Computed values

near-interface V_N–O defect in the Al₂O₃/GaN(0001) stack, 6.2 Å from the Al₂O₃/N-face GaN(0001̄) interface (interface 2), on the GaN side | DFT-HSE06 (remark: one site in one model; shallow levels aren't counted) | charge state stable throughout the band gap of GaN: 1 e
Si on Ga's site near the interface of Si3N4 on the polar faces of GaN, 4.0 Å into the GaN from interface 2, the N face, (000-1), of GaN against Si3N4, at a site bonded to 4 N | TASK (remark: one site in one model; shallow levels aren't counted) | charge state stable throughout the band gap of GaN: 1 e
dangling bond on a Ga atom bonded to three N, with O added, near the interface of Al₂SiO₅ on GaN(0001), 0.8 Å from the Al₂SiO₅/Ga-face GaN(0001) interface (interface 1), on the GaN side | TASK (remark: one site in one model; shallow levels aren't counted; a lower structure may be missing; the passivant also bonds to other atoms; includes a wider rearrangement of the stack) | charge state stable throughout the band gap of GaN: -1 e
Ga_Si near the SiO₂/GaN polar-face interfaces, interface 1 between GaN (Ga face, (0001)) and amorphous SiO₂, 2.5 Å into the SiO₂, 4 O nearest neighbours | DFT-r2SCAN (remark: one site in one model; shallow levels aren't counted) | charge state stable throughout the band gap of GaN: -1 e
oxygen vacancy (V_O) in the vicinity of the HfO₂/GaN(0001) interface, interface 2 between GaN (N face, (0001̄)) and amorphous HfO₂, 1.9 Å into the HfO₂, 2 Hf nearest neighbours | DFT-HSE06 (remark: one site in one model; shallow levels aren't counted; a nearby site is lower; a lower state of another sort isn't counted; includes a wider rearrangement of the stack; a lower structure may be missing) | charge state stable throughout the band gap of GaN: 2 e